Computed values

crystal & symmetry & system & functional & remark & result \\
\hline
MgIn3 & Pm-3m & - & PBEsol & doubtful & mean Fermi velocity 12.70 10⁵ m/s \\
aurous cyanide & R3m & - & r²SCAN+D3(BJ) & - & hole mass (harmonic mean over directions) 1.370 m_e; elastic constant C11 20.41 GPa; elastic constant C12 7.46 GPa; elastic constant C13 9.00 GPa; elastic constant C33 701.4 GPa \\
CaLaZn & I4mm & - & r²SCAN+rVV10 & doubtful: it includes the strain energy of another functional's geometry & formation energy -0.18 eV per atom \\
TaW6Mo & P4/mmm & - & HSE12s & - & calculated band gap 0.00 eV \\
Zr2Fe3Co & P63/mmc & on the lattice of Nb2Fe3Co & PBEsol & - & density of states within about 0.4 eV of the Fermi level 1.167 states/eV per atom; spin polarisation near the Fermi level 1.52 %; largest spin moment on one atom 0.610 μB \\
Zr2N2O & I4/mmm & +1% biaxial strain in the (100) plane & HSE06 & doubtful & hole mass (harmonic mean over directions) 0.725 m_e \\
Zn6Se4TeS & C222 & - & HSE06 & - & calculated smallest direct gap 2.335 eV \\
HgCd3Zn4Te8 & R3m & +2.4% shear strain between [0001] and [1-100] & Stillinger-Weber (force field) & - & energy relative to the unstrained cell 0.891 meV/atom; shear stress 0.388 GPa \\